[ωB97M-V//ωB97X-D3(BJ)] the gas-phase ion-pair formation e⁻ + TaCl(OH) → Ta(OH)⁺ + Cl⁻ + e⁻ (remark: not checked against measurements; a ground state's spin is unsure): thermochemical threshold energy at 0 K = 8.38 eV
[ωB97X-D3(BJ)] gaseous Mo(NtBu)(NMe2)⁻, triplet, anion of: (tert-butylimido)(dimethylamido)molybdenum: zero-point energy = 5.629 eV
[scalar-relativistic PBE0] an isolated pair of neutral K and Pt atoms, lowest electronic state found, classical scattering by the repulsive part of the potential, by centre-of-mass energy (remark: not checked against measurements): momentum-transfer cross section (at 100 eV) = 4.22 Å², momentum-transfer cross section (at 300 eV) = 2.69 Å², momentum-transfer cross section (at 1000 eV) = 1.50 Å², momentum-transfer cross section (at 3000 eV) = 0.782 Å²
[r²SCAN+rVV10] low-cristobalite SiO2(101) carrying 4.9 single silanol (≡Si–OH) sites per nm², etch step (*O)SiF3 + CH3F(g) → *OCH3 + SiF4(g) (CH3F breaking the last Si-O back bond; once the site has reacted with 2 HF), in-plane cell area of 1.63 nm² (remark: the saddle covers only a later part of the step): change in the cell's outward dipole (at the transition state, from the surface before the step) = -0.27 e Å
[r2SCAN] In-Ga-O in the amorphous phase (In:Ga at. ratio 1:1), Ga atom (bonded to 4 O; 3.53 Å from the defect) at an O vacancy holding one H (charge +1; as H on metal; the missing O was bonded to 1 In and 2 Ga; nearest metals Ga at 1.8 Å, Ga at 2.2 Å, In at 2.5 Å, Ga at 2.8 Å and In at 3.6 Å) (remark: not checked against measurements; a learned potential made the glass; without the cell's charged background, about 0.2 eV higher per unit of positive charge; with the core hole its sign may differ): initial-state Ga 1s binding-energy shift (relative to its element's mean in the defect-free film) = -0.03 eV, initial-state Ga 1s binding-energy shift (relative to the same atom without the defect) = -0.05 eV
[HSE06 + Boltzmann transport with a constant mean free path] TlCu6S4 [I4/mmm, no. 139], r2SCAN lattice parameters and atomic positions (remark: the same calculation in r2SCAN missed its lab check; so anisotropic that a polycrystal's value can lie far from the mean): apparent carrier density from the size of the mean Hall coefficient at 295 K = 0.863 ×10²² cm⁻³, Hall mobility at 295 K per nm of mean free path = 1.89 cm²/(V s)
[r²SCAN+rVV10//rev-vdW-DF2] reaction Ti(N(CH3)2)2Cl2* + H* → Ti(N(CH3)2)2Cl* + HCl* on Al-terminated Al3Ti(110) (remark: this method puts whole depositions too far uphill): reaction energy (each species adsorbed separately) = 1.57 eV
[LAK on r²SCAN geometries] non-crystalline In–Ga–Zn oxide with [In]:[Ga]:[Zn] = 1:1:4, Ga atom (bonded to 4 O; 3.77 Å from the defect) at interstitial H (charge -1; as a hydroxyl; nearest metals Zn at 2.3 Å, In at 2.6 Å, Ga at 2.7 Å, In at 2.8 Å and Ga at 2.8 Å) (remark: such values missed their lab check; a learned potential made the glass; it may ionize in a larger cell; metals trap two of the electrons, and in HSE06 such forms are almost never as stable as charge +1; the sign means little, as η is near 1): quadrupole coupling C_Q of ⁷¹Ga = -14.1 MHz
[r²SCAN-D4//rev-vdW-DF2] solid Ru(C5Me5)2, molecular crystal, space group Cmce, 2 formula units per primitive cell, hypothetical packing copied from the Fe analogue (remark: the same calculation in rev-vdW-DF2 missed its lab check on differences between like compounds; melting and decomposition are ignored; this method overstates metal-organics' vapor pressures, on average over tenfold): log10 of the vapor pressure in Pa (25 °C) = 0.2, log10 of the vapor pressure in Pa (75 °C) = 2.5, log10 of the vapor pressure in Pa (125 °C) = 4.1, log10 of the vapor pressure in Pa (175 °C) = 5.4, sublimation temperature at a vapor pressure of 1 Torr = 339 K
[B2GP-PLYP-D3(BJ)//ωB97X-D3(BJ)] gas-phase dissociation Si(OH)(OtBu)3 → Si(OtBu)3 + OH (remark: not checked against measurements): bond dissociation energy at 0 K = 5.85 eV
[r2SCAN] amorphous In-Ga-Zn oxide (In:Ga:Zn = 1:3:2), O atom (bonded to 2 Ga and 1 Zn; 3.60 Å from the defect) at interstitial H (charge -1; as a hydroxyl; nearest metals Ga at 2.4 Å, Ga at 2.5 Å, Ga at 2.5 Å, Ga at 2.7 Å and In at 3.3 Å) (remark: not checked against measurements; a learned potential made the glass; it may ionize in a larger cell; metals trap two of the electrons, and in HSE06 such forms are almost never as stable as charge +1; without the cell's charged background, about 0.2 eV higher per unit of positive charge; with the core hole its sign may differ): initial-state O 1s binding-energy shift (relative to its element's mean in the defect-free film) = 0.46 eV, initial-state O 1s binding-energy shift (relative to the same atom without the defect) = 0.12 eV
[optB88-vdW//rev-vdW-DF2] CCCCC adsorbate on Rh(111) (remark: the same calculation in rev-vdW-DF2 missed its lab check): formation energy (against CH4(g) and H2(g)) = 8.68 eV
[r²SCAN-D4/SMD//B3LYP-D4] aqueous cleavage of the Si-O bond of Si(OH)2-O in the ring Si(OH)2O(SiH2O)4 (a cluster model of SiO2) by HF2⁻, 3 additional explicit water molecules, 1 M etchant, associative mechanism (remark: this method missed its lab check; the change with temperature is unreliable): log10 of the Eyring rate per bond in s⁻¹ (80 °C, 1 mol/L of etchant) = 5.8
[rev-vdW-DF2] Sn in place of one Al atom in the top plane of the Al/Rh-terminated RhAl(110) surface (remark: this method missed its lab check on pure metals): substitution energy (Sn taken from solid α-Sn, Al returned to solid Al) = -0.03 eV, segregation energy (from the like site 4.3 Å deep, negative if this site is favored) = -2.15 eV
[ωB97M-V//ωB97X-D3(BJ)] the gas-phase dissociation ZnCl⁺ → Zn⁺ + Cl (remark: not checked against measurements): dissociation energy at 0 K = 2.68 eV
[ωB97X-D3(BJ)] gaseous SnCl4(py), name: tetrachloro(pyridine)tin: Hirshfeld charge on the Sn atom = 0.52 e, least positive Hirshfeld charge on one Cl atom = -0.23 e, most positive Hirshfeld charge on one Cl atom = -0.19 e, Hirshfeld charge on the pyridine ligand = 0.27 e
[rev-vdW-DF2 on r²SCAN+rVV10 geometries] hydrogenated amorphous silicon carbonitride (SiCN:H) with 39% H (modelled as Si36N22C28H54), reaction Si-N + H2O → Si-OH + H-N of one molecule with one Si-N bond, at one 1.72 Å bond picked as typical, with the attacked Si bonded to 4 N, and the leaving N to 3 Si at angles of 120° and 127° to the bond (remark: not checked against measurements; the glass is a bond-switching model): energy of the molecule beside the bond before it reacts (relative to the free gas and the empty glass) = -0.33 eV
[r²SCAN+rVV10] RuAl(110) (clean surface), Si atom (bonded to N and 3 C; one of 2 alike) of intact adsorbed SiMe3(NHSiMe3), areal coverage of 1.00 per square nanometer (remark: at best metastable, as a reacted form is lower): bond length Si-N = 1.73 Å, shortest bond length Si-C = 1.86 Å, longest bond length Si-C = 1.88 Å, height above the adsorbate-free surface's top heavy atom = 4.1 Å
[r²SCAN-D4//ωB97X-D3(BJ)] gas-phase dissociation Sc(OMe)2 → Sc(OMe) + OCH3 (remark: not checked against measurements): bond dissociation energy at 0 K = 4.63 eV
[scalar-relativistic LDA] pair of neutral Ga and W atoms in vacuum, collision: head-on, energy: CM frame, electronic state: lowest found (remark: not checked against measurements): distance of closest approach (at 300 eV) = 0.879 Å, distance of closest approach (at 1000 eV) = 0.659 Å, distance of closest approach (at 3000 eV) = 0.4846 Å
[r²SCAN ΔSCF on r²SCAN+rVV10 geometries] hydroxylated β-Ga2O3(010) surface with 5.8 terminal and 5.8 bridging OH groups per nm², Hf atom (in Cl3Hf; bonded to 3 Cl, and to 3 O of the surface) of the adsorbed product of the step O-H* + HfCl4 → O-HfCl3* + HCl, areal coverage of 0.73 per square nanometer (remark: its lab check passed, but had no case like this; its calibration, in a metal, may not carry over; the product may have lower forms; less sure for a transition metal in a compound): core-level Hf 4f7/2 binding energy (from the vacuum level of the adsorbate-free surface, calibrated to one measured line) = 22.39 eV
[r²SCAN + Boltzmann transport with electron-phonon scattering] SrAlSi [P-6m2, no. 187] (remark: this method missed its lab check on Hall coefficients for a constant mean free path; the functionals disagree on the Hall coefficient's sign): ordinary weak-field Hall coefficient at 295 K (negative if electron-like) (field along a) = 2.25 ×10⁻¹⁰ m³/C, ordinary weak-field Hall coefficient at 295 K (negative if electron-like) (field along c) = -2.11 ×10⁻¹⁰ m³/C, ordinary weak-field Hall coefficient at 295 K (negative if electron-like) (averaged over directions) = 0.795 ×10⁻¹⁰ m³/C, phonon-limited Hall mobility at 295 K (from the means over directions) = 1.6 cm²/(V s)
[r2SCAN] amorphous In-Ga-Zn oxide (In:Ga:Zn = 3:1:2), Zn atom (bonded to 4 O at 1.91 to 2.09 Å), defect-free, quenched sample 7 (remark: such values missed their lab check; a learned potential made the glass; the sign means little, as η is near 1): quadrupole coupling C_Q of ⁶⁷Zn = 22.5 MHz, field-gradient asymmetry η = 1
[ωB97M-V/SMD//B3LYP-D4] first intermediate in the aqueous cleavage of the Si-N bond of Si(CH3)(NH2)2-NHSiH3 (a cluster model of SiCN) by F⁻, 3 further explicit waters, etchant at 1 mol/L, associative path; at this point: adduct: Si-N Wiberg bond order (bond to the leaving group) = 0.73, intrinsic atomic orbital charge on the central Si = 1.66 e, intrinsic atomic orbital charge on the leaving N = -1.17 e, Si-F Wiberg bond order (new bond) = 0.31